First-principles data

Y6Co4NiPd in I4/mmm, +1.2% uniaxial strain along [100]
functional: PET-OMat-S (machine-learned potential)
remark: without LO-TO splitting
highest-frequency Γ mode without LO–TO splitting: 194 cm-1

B3AlP3As in Amm2
functional: GFN1-xTB (tight binding)
average volume per atom: 14.6 A^3/atom

NbAgCo3Ni in R3m, +1.5% biaxial strain in the (0001) plane, other dimensions held
functional: DFT-PBEsol
remark: without LO-TO splitting
highest-frequency Γ mode without LO–TO splitting: 372 cm-1

Bi4Se3O4 in Amm2, (010) biaxial strain, ε∥ = -3.6%, ε⊥ = 0
functional: DFT-HSE06
computed energy band gap: 1.30 eV

titanium palladium phosphide TiPd5P in P4/mmm
functional: mBEEF
heat of formation: -0.67 eV atom⁻¹

L12 Pd3Ag, ε_biax = -0.75% in the (001) plane
functional: DFT-HSE06
remark: doubtful
average Fermi velocity: 3.927 10⁵ m/s

MgTlF3 fluoroperovskite, at 8 GPa
functional: r2SCAN+SOC
computed minimum direct energy gap: 4.370 eV

Sr2MgAlIn2 intermetallic in Cm
functional: PET-OMAD-S (machine-learned potential)
remark: without LO-TO splitting
highest-frequency Γ mode without LO–TO splitting: 235 cm-1

BaRhAs2 in R-3m
functional: DFT-PBEsol
ρ(300 K): 31.1 μΩ·cm

BaGa3Al4 intermetallic in P4/mmm
functional: vdW-DF-cx
average volume per atom: 21.2 A^3/atom

Cu2HgGeS2Te2 in Fmm2
functional: DFT-PBEsol
Debye temperature ΘD from the average sound velocity: 216.2 K

chromium copper telluride CrCuTe4 in P2/m, with the lattice vectors of CrAuTe4
functional: DFT-HSE06
net magnetic moment μ: 0.51 Bohr magnetons per atom